crystal	space group	theory	energy of formation [eV/atom]	expt.
Ca₂MgAg₂	P4/mbm	r2SCAN	-0.26	-
RbSeBr₃	P1	r2SCAN+rVV10	-0.87	-
TiNiB	Cmcm	r2SCAN	-0.71	-
Ba₂LaAg₆	P6/mmm	r2SCAN	-0.26	-
TiCoPtZn	F-43m	r2SCAN	-0.64	-
Ag3Fe(CN)6	P-31m	r2SCAN	0.41	-
Na₅BiO₅	C2/m	r2SCAN	-1.51	-
Ta4C3	R3m	r2SCAN	-0.66	-
mercuric bromide	Cmc2₁	r2SCAN+rVV10	-0.54	formation enthalpy -40.5 kcal/mol (298 K)
C₈H₁₈Cl₃O₅Pr	P-1	r2SCAN+rVV10	-0.69	-
HfNi₄Si₂	P4₂/mnm	r2SCAN	-0.64	-
HfPd5Au6	Immm	r2SCAN	-0.32	-
bromine monofluoride	P2₁2₁2₁	r2SCAN+rVV10	-0.60	-
ordered SrMg₀.₅Zn₂.₅	Cmcm	r2SCAN	-0.15	-
Ba₈Ag₂Ga	Cm	r2SCAN	-0.12	-
Ni₈RhS₈	Fm-3m	r2SCAN	-0.49	-
MgZr₃Cu₄	I4/mmm	r2SCAN	-0.13	-
Ag3Sn	Fm-3m	r2SCAN	0.06	Ag3Sn (ε, Pmmn): formation enthalpy -16.7 kJ/mol, or -0.0433 eV/atom (298 K, nominal composition Ag0.744Sn0.256, tin solution calorimetry)
Sc₃Mo₃Ru₁₀B₄	Amm2	r2SCAN	-0.48	-
ZnVO₃F	P2₁/m	r2SCAN	-2.38	-
Gd4MgRh	F-43m	r2SCAN	-0.36	-
TaNi2B2	Cmc21	r2SCAN	-0.54	-
RuAgAs	P4/nmm	r2SCAN	-0.14	-
NaC₃H₂O₃N₃·H₂O	P-1	r2SCAN+rVV10	-0.92	-